Computed values

rev-vdW-DF2 predicts that AlClF_ad → AlF_ad + Cl_ad on Al-terminated γ-TiAl (110) (remark: this method puts whole depositions too far uphill) has a reaction energy at infinite separation of the adsorbed species of 0.39 eV. r²SCAN+rVV10 gives the reaction N-AlMe(OiPr)* + N → N-Al(OiPr)(CH2)* + NH (hydrogen abstraction by a radical; following N-H* + AlMe2(OiPr) → N-AlMe(OiPr)* + CH4; the grafted Al is bonded to one N and one NH2 of the surface) on AlN(10-10), with one NH2 on each top Al and one H on each top N (0.93 nm² cell) (remark: not checked against measurements) an E(separated products) − E(separated reactants) of 0.69 eV, a pre-desorption reaction energy E<sub>rxn</sub> (vs. separated reactants) of 0.48 eV and a volatile by-product desorption energy of 0.21 eV. RPBE//rev-vdW-DF2 predicts that the reaction CH2C(O)CHC(CH)O* → CH2C(O)CHC(C)O* + H* on Ru(10-11) (remark: not checked against measurements) has a reaction energy at infinite separation of the adsorbed species of -0.37 eV. r²SCAN+rVV10 predicts that the reaction RuO4 → RuO4* (between the inhibitors) at a full inhibitor layer of benzotriazole (bound by benzotriazole → C6H4N3* + ½ H2; 5.0 per nm²), less one molecule per cell, on bare TiN(100) surface (1.78 nm² supercell) (remark: not checked against measurements) has a reaction energy with the products still adsorbed, referenced to the separated reactants of -5.74 eV. RPBE//r²SCAN+rVV10 predicts that the reaction Mo(NtBu)2(NMe2)2 → C12H29MoN4* + H* (by C-H scission; Mo(NtBu)2(NMe2)2 = bis(tert-butylimido)bis(dimethylamido)molybdenum) on Cu(111) (clean surface) (1.48 nm² supercell) (remark: not checked against measurements) has an annealed-surface reaction energy, separated reactants to adsorbed products of 2.45 eV. optB88-vdW//rev-vdW-DF2 predicts that the reaction CH3CHCH2* → CH2CHCH2* + H* on Co/Si-terminated CoSi(100) (remark: not checked against measurements) has a reaction energy at infinite separation of the adsorbed species of 0.12 eV. r²SCAN+rVV10 gives the reaction GaCl3 → GaCl2* + Cl* at a full inhibitor layer of aniline (bound by aniline → C6H6N* + ½ H2; 2.6 per nm²), less one molecule per cell, on Mo(110) (clean surface) (1.54 nm² supercell) (remark: not checked against measurements; other bonds change too) a reaction energy with the products still adsorbed, referenced to the separated reactants of -4.33 eV. RPBE//rev-vdW-DF2 predicts that the reaction Al(CH3CH(CH2)CH3)(acac)* → Al(CH3CH(CH2)CH3)* + acac* on Al-terminated RuAl(100) (acac: acetylacetonate) (remark: this method puts whole depositions too far uphill) has a reaction energy at infinite separation of the adsorbed species of 1.68 eV. rev-vdW-DF2 gives the reaction AlH2(N(CH3)2)* → AlH(N(CH3)2)* + H* on Al-terminated θ-CuAl2(001) (remark: this method puts whole depositions too far uphill) a reaction energy at infinite separation of the adsorbed species of 0.21 eV. r²SCAN+rVV10//rev-vdW-DF2 predicts that the reaction SiCl2OCH3* → SiClOCH3* + Cl* on Si-terminated TaSi2(10-12) (remark: not checked against measurements) has a reaction energy at infinite separation of the adsorbed species of 0.05 eV. RPBE//rev-vdW-DF2 gives the decomposition of surface-bound SiCl<sub>3</sub>N(CH<sub>3</sub>)<sub>2</sub> to surface-bound N(CH<sub>3</sub>)<sub>2</sub> and SiCl<sub>3</sub> on silicon-terminated Mo<sub>5</sub>Si<sub>3</sub>(110) (remark: not checked against measurements) a reaction energy at infinite separation of the adsorbed species of -0.56 eV. rev-vdW-DF2//r²SCAN+rVV10 predicts that the reaction OH* + CF3COOH → O2CCF3* + H2O (surface group's replacement) on hydroxylated ZrO<sub>2</sub> (monoclinic) (-111), 4.5 bridging OH/nm^2 (1.33 nm² surface cell) (remark: not checked against measurements) has a best-site reaction energy including product desorption, from separated reactants to separated products (best of the sites found) of -1.18 eV. r²SCAN+rVV10//rev-vdW-DF2 predicts that dissociation of adsorbed cyclo[CH<sub>2</sub>CH<sub>2</sub>CH<sub>2</sub>CH<sub>2</sub>CH] into cyclo[CH<sub>2</sub>CH<sub>2</sub>CH<sub>2</sub>CHCH]* and H* on Ir(211) (remark: not checked against measurements) has a reaction energy at infinite separation of the adsorbed species of -0.96 eV. RPBE//r²SCAN+rVV10 predicts that the ligand transfer F* + GeCl4 → Cl* + GeFCl3, which hands Cl to a top Al atom (originally bonded to 5 F) on α-AlF<sub>3</sub>(01-12) at the pentacoordinated surface site (1.92 nm² surface cell) (remark: not checked against measurements; the ligand ends on another atom) has an E<sub>rxn</sub>, isolated reactants to isolated products of 0.51 eV and a ΔE<sub>des</sub> of the gaseous product of -0.39 eV. HSE06-D3(BJ)//r²SCAN+rVV10 predicts that the reaction O-H* + Ru(tmm)(CO)3 → O-Ru(CO)3(tmm·H)* (Ru(tmm)(CO)3 = tricarbonyl(trimethylenemethane)ruthenium) at a full inhibitor layer of methanesulfonic acid (bound by MeSO3H + OH* → CH3SO3* + H2O; 3.4 per nm²), less one molecule per cell, on amorphous SiO<sub>2</sub> with 4.1×10¹⁴ OH/cm² (1.45 nm² supercell) (remark: not checked against measurements; one patch of a glass that a learned potential made; the slab has a lower form) has a reaction energy with the products still adsorbed, referenced to the separated reactants of -0.04 eV. rev-vdW-DF2 predicts that SiF* + H* → HF* + Si* on the Ni-terminated δ-Ni<sub>2</sub>Si(100) surface (b < a < c) (remark: not checked against measurements; the surface itself rearranges) has a reaction energy at infinite separation of the adsorbed species of 1.29 eV.